One N2 molecule in amorphous SiO2 of low density (at one cell's lowest site, centred 3.19 Å from the nearest atom of the undisturbed glass, closest contact N to O 3.18 Å) was studied in r2SCAN+rVV10 (remark: not checked against measurements; the glass is a bond-switching model), where its solution energy (relative to the free gas, negative if bound) equals -0.25 eV and its zero-point correction to the dissolution energy equals 0.02 eV.